[scalar-relativistic r2SCAN] an isolated pair of neutral Co and W atoms, lowest electronic state found, spin-unrestricted: 2M_S at R = 1.3 Å = 3, 2M_S at R = 1.4 Å = 3, 2M_S at R = 1.5 Å = 3, 2M_S at R = 1.6 Å = 3, 2M_S at R = 1.8 Å = 3
[PBEsol on r2SCAN+rVV10 geometries] (Be, F) co-doped anatase TiO2 (1 Be_Ti + 2 F_O in 16 f.u.), most stable of the configurations tested, unstressed, P1 space group, axes in the ideal anatase setting with a ≤ b (remark: not checked against measurements): mean Z*aa(O) = -3.15 e, ⟨Z*bb⟩ of O = -3.20 e, mean cc component of the Born effective charge tensor of O = -2.70 e, mean Z*aa(F) = -1.45 e, ⟨Z*bb⟩ of F = -1.42 e, mean cc component of the Born effective charge tensor of F = -1.84 e
[rev-vdW-DF2 with spin-orbit coupling] 4-layer WS2 with AbA BcB CaC BcB stacking, atomic planes listed from the bottom, A/B/C for anions and a/b/c for cations (remark: not checked against measurements): proportion of the conduction-band-edge state localised in layer 1 from the bottom = 32 %, proportion of the conduction-band-edge state localised in layer 2 from the bottom = 38 %, proportion of the conduction-band-edge state localised in layer 3 from the bottom = 20 %, proportion of the conduction-band-edge state localised in layer 4 from the bottom = 10 %
[CCSD(T) with measured sublimation enthalpies and rev-vdW-DF2's formation energy of the solid] the reaction Ti(N(CH3)2)3Cp(g) + 2 SiH3N(CH3)2(g) → TiSi2(s) + 5 CH3NCH2(g) + 5/2 C2H4(g) + 3 H2(g): enthalpy change of the reaction at 298 K = 5.96 eV
[r2SCAN + T-matrix and Boltzmann transport] C [Fd-3m], V on C's site, neutral, 1 unpaired electron, 1e20 defects/cm³ (remark: this method missed its lab check; leaves out scattering by the defect's spin or reorientation; rough, as its electronic state depends on the k-points): lattice thermal conductivity at 300 K with defect scattering from the mass difference only = 705 W/mK, lattice thermal conductivity κL at 300 K including only the force-constant perturbation of the defect = 570 W/mK
[r2SCAN+rVV10] isolated ZnO(0001) slab of 2 cation planes built from the P6_3mc wurtzite phase, bare, faces named by its polarization as cut (remark: not checked against measurements; the film left that phase as it relaxed, and what it became depends on the search; the k-mesh can miss a band edge): ionisation potential at the positive polar surface = 5.29 eV, ionization energy of the negative polar surface = 5.31 eV, electron affinity χ of the positively poled surface = 3.45 eV, electron affinity of the negative polar surface = 3.46 eV, calculated energy gap (counting any surface states) = 1.84 eV
[HSE06] monoclinic HfO2 [P21/c], Zr on Hf's site, net spin 0 μB at charge 0 and 1 μB at charge -1 (remark: from an extrapolated curve; such barriers missed their lab check, and real ones can be far lower): classical electron capture barrier at charge 0 from the configuration coordinate diagram = 0.13 eV, Marcus-theory energy barrier to electron capture, initial charge 0 = 0.14 eV
[LC-ωPBE-D3(BJ)/SMD//B3LYP-D4] aqueous Si(OH)3-CH2SiH3 + HF2⁻ reaction (Si-C bond broken, SiC or SiCO cluster model), 1 further explicit water, etchant at 1 mol/L, associative path (remark: this method missed its lab check; B3LYP-D4 and ωB97M-V disagree, so the saddle may be misplaced; with so few waters the separated reactants lie too high, so the etchant seems too reactive): Gibbs free energy barrier at 25 °C (largest rise from the reactants or any preceding minimum) = 151.9 kJ mol⁻¹, common logarithm of the transition-state theory (TST) rate per bond per second in 1 molar etchant at 25 °C = -13.8
[r2SCAN] ruthenium metal, (Mg_Ru–V_Ru) defect complex, lowest-energy state along the hop path (remark: a rival form or path lies close; the same calculation in PBEsol missed its lab check): relaxation volume ΔV_rel = -1.3 Å3
[r2SCAN] amorphous In-Ga oxide (In:Ga = 1:2), O atom (bonded to 1 In and 2 Ga; 2.66 Å from the defect) at interstitial H (charge +1; as a hydroxyl; nearest metals Ga at 2.3 Å, In at 2.5 Å, In at 2.5 Å, Ga at 2.7 Å and Ga at 2.9 Å) (remark: not checked against measurements; a learned potential made the glass; without the cell's charged background, about 0.2 eV higher per unit of positive charge; with the core hole its sign may differ): initial-state chemical shift of the O 1s binding energy from its mean in the defect-free film = -0.04 eV, O 1s BE shift (initial state only, same atom, defective minus pristine) = -0.02 eV
[LAK on r2SCAN geometries] a-InGaZnO4 at a low density of 4.75 g/cm³, O atom (bonded to 2 In, 1 Ga and 1 Zn; 3.34 Å from the defect) at an O vacancy (charge +2; the missing O was bonded to 1 In and 2 Ga; nearest metals In at 2.5 Å, Ga at 2.6 Å, Ga at 2.8 Å, Zn at 3.3 Å and Zn at 3.3 Å) (remark: such values missed their lab check; a learned potential made the glass; the sign means little, as η is near 1): ¹⁷O quadrupolar coupling constant C_Q = 3.44 MHz
[B2GP-PLYP-D3(BJ)//ωB97X-D3(BJ)] gas-phase dissociative electron attachment e⁻ + PH(iPr) → PH + iPr⁻ (remark: not checked against measurements): thermochemical threshold at 0 K = 2.94 eV
[r2SCAN] a-InGaO (In:Ga = 1:1), In atom (bonded to 5 O and 1 H; to 6 O without the defect; 2.09 Å from the defect) at an O vacancy holding one H (charge -1; as H on metal; the missing O was bonded to 1 In and 2 Ga; nearest metals In at 1.5 Å, Ga at 1.7 Å, Ga at 2.7 Å, Ga at 3.5 Å and In at 3.7 Å) (remark: not checked against measurements; a learned potential made the glass; metals trap two of the electrons, and in HSE06 such forms are almost never as stable as charge +1; without the cell's charged background, about 0.2 eV higher per unit of positive charge; with the core hole its sign may differ): initial-state chemical shift of the In 1s binding energy from its mean in the defect-free film = 0.24 eV, In 1s BE shift (initial state only, same atom, defective minus pristine) = -0.08 eV
[r2SCAN+rVV10] Pbcn-phase HfO2 with Te substituting 3.12% of the cations, fully relaxed, single Hf31TeO64 SQS: effective coordination number of tellurium = 5.9, average length of bonds to Te = 2.147 angstrom, effective coordination number of hafnium = 5.9, average length of bonds to Hf = 2.082 angstrom, effective coordination number of oxygen = 2.9, average length of bonds to O = 2.084 angstrom
[LAK on r2SCAN geometries] non-crystalline In–Ga–Zn oxide with [In]:[Ga]:[Zn] = 1:1:2, O atom (bonded to 1 In, 1 Ga and 1 Zn; 3.00 Å from the defect) at an O vacancy holding one H (charge +1; as H on metal; the missing O was bonded to 2 Ga and 1 Zn; nearest metals Ga at 1.7 Å, Ga at 1.9 Å, Zn at 2.0 Å, In at 3.2 Å and Zn at 3.4 Å) (remark: such values missed their lab check; a learned potential made the glass): ¹⁷O quadrupolar coupling constant C_Q = 4.84 MHz
[r2SCAN+rVV10] a shorted capacitor of polar (Pca21) Hf0.5Zr0.5O2 (001) between Mo(110) electrodes, 8 cation planes thick, ordered alloy, bcc Mo strained to fit the film, abrupt single-domain model, polarization counted from cubic fluorite, at the interface that the polarization points away from (remark: not checked against measurements): area-normalised count of contacts from film oxygen to electrode molybdenum = 18.9 per nm², min. contact length (film O to electrode Mo) = 2.07 angstrom, average O–Mo contact length (O in the film, Mo in the electrode) = 2.19 angstrom, area-normalised count of contacts from film hafnium to electrode molybdenum = 12.6 per nm², min. contact length (film Hf to electrode Mo) = 2.93 angstrom, average Hf–Mo contact length (Hf in the film, Mo in the electrode) = 3.41 angstrom